First-principles data

Q: What does PBEsol give for Y5Bi4Te (I4/m) (remark: without LO-TO splitting)?
A: The top zone-centre optical mode is 158 cm^-1.

Task: estimate the PBEsol result for PtAuAgZn (P4mm, #99) (remark: without LO-TO splitting).
Answer: top zone-centre optical mode 206 cm^-1

Q: What does PBEsol give for ordered Mg₀.₂₅Cd₀.₇₅Se₀.₇₅Te₀.₂₅ (P3m1, #156) (remark: without LO-TO splitting)?
A: The top zone-centre optical mode is 254 cm^-1.

Task: estimate the PBEsol result for In3Al2NP4 (Cm) (remark: without LO-TO splitting).
Answer: top zone-centre optical mode 657 cm^-1

Q: What does PET-OMAD-S (machine-learned potential) give for Cu2BSe3 (Cmc21) (remark: without LO-TO splitting)?
A: The top zone-centre optical mode is 572 cm^-1.

Task: estimate the PBEsol result for KSr2RuO5 (Immm) (remark: not the ground state; without LO-TO splitting).
Answer: top zone-centre optical mode 622 cm^-1

Q: What does PET-OMAD-S (machine-learned potential) give for Pd₄Au₃Sn (I4/mmm, #139) (remark: without LO-TO splitting)?
A: The top zone-centre optical mode is 193 cm^-1.

Q: What does PBEsol give for Nb₂Mo₃Si₁₀ (Fmmm, #69) (remark: without LO-TO splitting)?
A: The top zone-centre optical mode is 412 cm^-1.

Task: estimate the PET-OMat-S (machine-learned potential) result for GaAlNP (P3m1) (remark: without LO-TO splitting).
Answer: top zone-centre optical mode 643 cm^-1

Task: estimate the PET-OMat-S (machine-learned potential) result for Au₂AgIn₂ (Pmmn, #59) (remark: without LO-TO splitting).
Answer: top zone-centre optical mode 152 cm^-1

Task: estimate the PBEsol result for VAlO3 (P21/m) (remark: not the ground state; without LO-TO splitting).
Answer: top zone-centre optical mode 865 cm^-1

Task: estimate the SevenNet-l3i5 (machine-learned potential) result for Ru2IrO6 (P-3m1) (remark: without LO-TO splitting).
Answer: top zone-centre optical mode 626 cm^-1